Simulation summary

the L12 Al3Sc(111) / C11b MoSi2(110) junction (listed from the bottom up, matched at 4:7 surface cells, strained by up to 1.8%, each crystal's close-packed rows turned from the last one's by 10°) was studied in DFT-r2SCAN (remark: an idealized interface), where its interlayer spacing (between the lower Al3Sc and the upper MoSi2) equals 2.38 Å, its distance of closest approach between Al atoms of Al3Sc and Si atoms of the MoSi2 on top of it equals 2.48 Å, its distance of closest approach between Al atoms of Al3Sc and Mo atoms of the MoSi2 on top of it equals 2.62 Å, its distance of closest approach between Sc atoms of Al3Sc and Si atoms of the MoSi2 on top of it equals 2.61 Å and its distance of closest approach between Sc atoms of Al3Sc and Mo atoms of the MoSi2 on top of it equals 2.84 Å.

Within ωB97M-V//ωB97X-D3(BJ), Cl⁺ loss from the rearranged gas-phase CHClBrI⁺ ion to give CHBrI (remark: not checked against measurements) is found to have a 0 K dissociation energy of 6.61 eV.

Within r2SCAN ΔSCF, a W atom (bonded to 14 W at 2.71 to 3.20 Å; 4.4 Å into the electrode from the electrode's outer plane) in a stack of amorphous Al2O3 layer between (110)-oriented tungsten electrodes with an additional 6.2 oxygen atoms per square nanometre (remark: atoms' shifts narrowly missed their lab check; one small model of the interface; the stack has a lower, rebuilt form) is found to have a W 4f7/2 BE (vs. E_F, calibrated to one measured line) of 31.12 eV and a ΔE_B(W 4f) relative to the mean line inside the electrode of 0.00 eV.

Ge–Si bond cleavage in GeF3-SiH3 (a cluster model of SiGe) by F⁻ in aqueous solution (associative pathway, 3 additional explicit waters, etchant concentration 1 mol/L) was studied in LC-ωPBE-D3(BJ)/SMD//B3LYP-D4 (remark: this method missed its lab check; the change with temperature is unreliable; ωB97M-V's barriers for Ge and SiGe are far above those from measured etch rates), where its log10 of the pseudo-first-order Eyring rate constant per bond in s⁻¹ at 80 °C and 1 mol/L etchant equals -12.1.

Within r2SCAN on r2SCAN+rVV10 geometries, a C atom (in C3H10HfNO2; bonded to 2 H, N and C) of the adsorbed product of the step O-Hf(NEtMe)2(OH)* + H2O → O-Hf(NEtMe)(OH)2* + HNEtMe (earlier: Hf(NEtMe)4 binds at O-H and loses NEtMe as HNEtMe, then H2O replaces the grafted group's NEtMe with OH, releasing HNEtMe) on α-cristobalite SiO2(101) with 4.9 Q³ silanols/nm² (0.61 nm⁻² coverage) (remark: the product may have lower forms) is found to have an initial-state Bader charge of C (no core hole) of 0.40 e, a C Bader charge (core-hole state, incl. hole charge) of -0.74 e and an adsorbate's uptake of Bader electrons in response to core ionisation (overstates the charge transfer) of 0.10.

layered hexagonal (held flat) Al0.75Sc0.25N with Lu on 8.33% of the cation sites (stress-free, one quasi-random Al32Sc12Lu4N48 cell) was studied in DFT (LDA) (remark: not checked against measurements), where its a lattice parameter equals 3.423 Å and its cell length c equals 4.265 Å.

surface decomposition of CHNH* to CNH* + H* on the Si termination of tetragonal-phase WSi2(112) was studied in RPBE//rev-vdW-DF2 (remark: not checked against measurements; the surface itself rearranges), where its reaction energy relative to isolated adsorbed species, without coadsorbate interactions equals 0.11 eV.

the surface reaction AlH3F(ads) + RuOF3(ads) → RuHOF3(ads) + AlH2F(ads) on Ru(0001) was studied in rev-vdW-DF2 (remark: this method missed its lab check; the path may rise further; only an estimate, as no saddle converged), where its transition-state energy relative to the separately adsorbed reactants equals 0.96 eV.

Sn at the coincidence interface of Cu(111) with bcc Ta(110) (solute coverage 1 atom per 0.78 nm², 14:10 coincidence cell, 10.2° rotation, Ta strained 3.1% and -2.7%) was studied in DFT-r2SCAN (remark: not checked against measurements; an idealized interface, with no sites tried inside the Ta), where its E_seg at the most favorable segregation site, relative to a substitutional site in bulk Cu (negative if bound) equals -0.49 eV.

polar orthorhombic (Pca21) HfO2 with Gd on 3.12% of the cation sites and F on 1.56% of the anion sites (zero pressure, single Hf31GdO63F SQS realization, uniform (no nucleation or domain walls) switching via Pbcm with through-plane O displacement past the cations) was studied in r2SCAN+rVV10, where its mean displacement of the anion sublattice relative to the cation sublattice equals 0.694 Å and its average dynamical charge per anion along the switching path equals -2.01 e.

A Si atom (bonded to 1 H at 1.58 Å, 1 O at 1.64 Å and 2 Si at 2.32 to 2.37 Å; bonded to the added H; 0.7 Å into the Si from the interface) at interstitial H (charge +1; 1.2 Å into the Si from the interface) in a stack of SiO2 on (110)-oriented Si was studied in r2SCAN ΔSCF on HSE06 geometries (remark: atoms' shifts narrowly missed their lab check; one small model of the interface; includes a wider rearrangement of the stack; the frozen core made Si's shifts 12% too large in test molecules), where its Si 2p BE shift vs. the same atom without the defect equals 1.20 eV.

Within HISS, oxygen vacancy (V_O) in amorphous InGaZnO4 quenched at 3 K/ps (remark: a learned potential made the glass; not checked against measurements) is found to have a sample-to-sample standard deviation of the long-range migration barrier out of the deepest site, charge state +2 of 0.19 eV.

Within HSE06 ΔSCF on r2SCAN+rVV10 geometries, a Cl atom (in Cl3Hf; bonded to Hf; one of 3 alike) of reacted HfCl4 (split into Cl3FHf (with F from the slab, on F) and Cl (on Si)) on F-terminated Si(100)-(2×1) (one F per dimer atom) (0.85 nm⁻² coverage) (remark: not checked against measurements; other products may be lower) is found to have a Cl 2p3/2 BE shift (reference: Cl attached to Hf in HfCl4 vapor) of -1.28 eV.

Within r2SCAN+rVV10, the reaction N-H* + SiH4 → N-SiH3* + H2 on NH2/NH-terminated amorphous Si3N4 (4.3 NH2/nm², 4.3 NH/nm²) (1.16 nm² supercell) (remark: this method missed its lab check on barriers; its edge-sharing tetrahedra may be unusually reactive; one patch of a glass that a learned potential made; the saddle may be that of another motion; the slab has a lower form) is found to have an activation barrier relative to the adsorbed state of 1.46 eV and an E_TS relative to the separated reactants of 1.09 eV.

Within DD-PBE0 on HSE06 geometries, the P-H pair (P_Si–H_i) in zinc-blende Si0.5Ge0.5 (an ordered alloy, charge +1, spin 1/2, about C3v symmetry, nucleus: P with 1 H at 1.50 Å and 3 Ge at 2.37 to 2.38 Å, part of the defect, 3.35 Å from the atom with the most spin) (remark: this charge is never the stable one) is found to have a Voronoi spin population of the atom of 0.185 electrons.

Within PBE0-D3(BJ), the gas-phase reaction Al(N(CH3)2)F2 → AlF2 + N(CH3)2 (remark: not checked against measurements) is found to have a Δ_rH(298 K) of 368.7 kJ/mol and an entropy of reaction at 298 K and 1 bar of 187 J/(mol K).

wurtzite-structure GaN with 25% of its cation sites occupied by Lu (cell and ions relaxed to zero stress, one Ga36Lu12N48 SQS cell, single ferroelectric domain) was studied in DFT-r2SCAN (remark: not checked against measurements), where its elastic modulus C11 equals 278 GPa, its elastic modulus C12 equals 131 GPa, its elastic modulus C13 equals 115 GPa, its elastic modulus C33 equals 259 GPa and its elastic modulus C44 equals 77 GPa.

Within r2SCAN+rVV10 on rescaled rev-vdW-DF2 geometries, Si in place of one Rh atom 0.8 Å below the Si-terminated MnP-type RhSi(011) surface (axes b < a < c) (remark: the same calculation in rev-vdW-DF2 missed its lab check on pure metals; metastable, as a structure with a displaced host atom lies lower) is found to have a formation energy of substitutional Si on the Rh site (referenced to the elemental solids) of 2.04 eV.

substitutional Br on one Si site 0.6 Å below the Si-terminated C54-TiSi2(111) surface (unit cell with a < b < c, Br leaves the site during geometry optimization) was studied in r2SCAN+rVV10 on rescaled rev-vdW-DF2 geometries (remark: the same calculation in rev-vdW-DF2 missed its lab check on pure metals; the clean surface is partly reconstructed), where its substitution energy of Br for Si (Br referenced to gas-phase HBr minus ½ H2, Si to solid Si) equals -0.87 eV and its E_seg (vs. equivalent site 4.4 Å deep, negative when this site is preferred) equals -3.22 eV.

Within rev-vdW-DF2, the CH3NC(CH3)NCH2* + O* → CH3NC(CH3)NCH* + OH* step on the (0001) surface of Co (remark: this method missed its lab check) is found to have a transition-state energy relative to the separately adsorbed reactants of 0.94 eV.

Antisite disorder in Al3Ta (I4/mmm) (D022 structure, long-range order parameter 0.00, where 1 is ordered and 0 random, atoms at rest, averaged over directions) was studied in LDA + Kubo-Greenwood on PBEsol geometries (remark: not checked against measurements; a cell changed shape, which a film might not allow), where its residual resistivity ρ_0 equals 123 micro-ohm cm.

loss of one F atom from adsorbed SiF2 to the surface, forming SiF* and F*, on Si-terminated Mo3Si(110) was studied in r2SCAN+rVV10//rev-vdW-DF2 (remark: not checked against measurements), where its reaction energy relative to isolated adsorbed species, without coadsorbate interactions equals 0.18 eV.

Within binary-encounter-Bethe (BEB) theory on Hartree-Fock orbitals with an ωB97M-V threshold, gaseous TiMeF (name: fluoro(methyl)titanium) (remark: not checked against measurements; Hartree-Fock's electronic state may differ from DFT's) is found to have a Maxwell-averaged electron ionisation rate coefficient ⟨σv⟩ at T_e = 2 eV of 3.8e-16 m³/s, a Maxwell-averaged electron ionisation rate coefficient ⟨σv⟩ at T_e = 3 eV of 2.2e-15 m³/s, a Maxwell-averaged electron ionisation rate coefficient ⟨σv⟩ at T_e = 5 eV of 1.2e-14 m³/s and a Maxwell-averaged electron ionisation rate coefficient ⟨σv⟩ at T_e = 10 eV of 5.5e-14 m³/s.

The etch step HBr(g) → Br (on 1 Ti) + H (on 1 O) (HBr splitting its H-Br bond, starting over Ti and O) on anatase TiO2(001) without adsorbates (1.28 nm² surface cell) was studied in HSE06-D3(BJ)//r2SCAN+rVV10 (remark: not checked against measurements), where its energy of reaction, separated reactants to product equals -2.50 eV.